Simulation summary

fluorinated bixbyite Y2O3(111) with a bridging fluorine density of 3.1 × 10¹⁴ cm⁻², S atom (in C2H5S; bonded to C, and to 3 Y of the surface) of reacted EtSH (split into C2H5S (on Y) and H (on O)), coverage 0.52 per nm² | r2SCAN+rVV10 (remark: other products may be lower) | bond length S-C 1.83 Å | shortest bond length S-Y (to the surface) 2.94 Å | longest bond length S-Y (to the surface) 2.98 Å | height above the adsorbate-free surface's top heavy atom 0.5 Å
the reaction CH3CH2CH2CH3* → CH3CH2CH2CH2* + H* on Al-terminated Ni2Al3(10-11) | RPBE//rev-vdW-DF2 (remark: the reactant is unbound in this method, so this means little) | activation barrier from the adsorbed reactant 1.16 eV
pristine ruthenium (0001) substrate, Si atom (bonded to 3 O and C) of intact adsorbed Si(nPr)(OMe)3, coverage 0.63 per nm² | r2SCAN on r2SCAN+rVV10 geometries | Bader charge of Si (ground state) 3.07 e | Bader charge of Si (with the core hole, counting its charge) 2.86 e | adsorbate's gain of Bader electrons with the core hole (which overstates the charge transfer) 0.40
a-In-Ga-O (cation ratio In:Ga = 1:2), 11 O atoms (those within 4 Å of the defect) at an O vacancy holding one H (charge -1; as H on metal; the missing O was bonded to 3 Ga; nearest metals Ga at 1.9 Å, Ga at 2.2 Å, Ga at 2.5 Å, Ga at 2.5 Å and Ga at 2.9 Å) | r²SCAN (remark: not checked against measurements; a learned potential made the glass; metals trap two of the electrons, and in HSE06 such forms are almost never as stable as charge +1; includes a lasting rearrangement of the glass; without the cell's charged background, about 0.2 eV higher per unit of positive charge) | mean initial-state O 1s binding-energy shift (relative to the same atoms without the defect) -0.10 eV
ZnInGaO4 in No. 160, substitutional iridium impurity at the zinc site (Ir_Zn), ordered model, charge +3, no free-carrier scattering, 1e20 defects/cm³ | r2SCAN + T-matrix and Boltzmann transport (remark: this method missed its lab check on dopants that give free carriers; the real, disordered material conducts heat much less well) | mean phonon-defect scattering rate from the mass change alone (0.5 THz) 0.022 ns⁻¹ | mean phonon-defect scattering rate from the mass change alone (1 THz) 0.47 ns⁻¹ | mean phonon-defect scattering rate from the mass change alone (1.5 THz) 4.7 ns⁻¹ | mean phonon-defect scattering rate from the mass change alone (2 THz) 54 ns⁻¹ | mean phonon-defect scattering rate from the mass change alone (3 THz) 43 ns⁻¹ | mean phonon-defect scattering rate from the mass change alone (4 THz) 44 ns⁻¹
the reaction MoF6* + H* → MoF5* + HF* on Si-terminated Mo3Si(110) precovered with 14.8 H per nm², 1.35 nm² cell | RPBE//rev-vdW-DF2 (remark: the layer rearranges into a higher form than its reference, and a lower one may exist) | activation barrier from the separately adsorbed reactants 2.09 eV | energy of the transition state less that on the clean surface, both relative to the gas 0.47 eV
hydroxylated alpha-Al2O3 (0001) carrying 15.3 × 10¹⁴ bridging OH/cm², band of the Al-O stretch of OH bonded to two Al (one mode per cell) at the reacting site after the step O-H* + O-SiMe2(NMe2)* → (O)2SiMe2* + HNMe2 (earlier: SiMe2(NMe2)2 binds at O-H and loses NMe2 as HNMe2), 1.4 nm² cell | PBEsol (remark: such values missed their lab check in r2SCAN+rVV10; the product may have lower forms; less sure, as it couples to atoms that were held) | harmonic wavenumber 643 cm-1
polar Pca2_1 ZrO2(001) slab between the (110) faces of two tungsten electrodes shorted together, 8 cation planes thick, bcc W strained to fit the film, abrupt single-domain model, polarization counted from cubic fluorite, with 1/2 F added for each outermost cation at its top interface, polarized toward the top interface, planes counted from the interface that the polarization points away from | r2SCAN+rVV10 (remark: not checked against measurements) | mean cation Bader charge in cation plane 7 2.68 e | mean cation Bader charge in cation plane 8 2.44 e